Computed values

Formula	System	Functional	Remark	Free-surface segregation energy from an interstitial site in bulk Mo (negative if bound) (solute at its most stable site on either fracture surface) [eV]
N segregated to the Σ3(110) twist grain boundary of bcc Mo	one solute atom per 0.84 nm²	DFT-r2SCAN	not checked against measurements	-2.49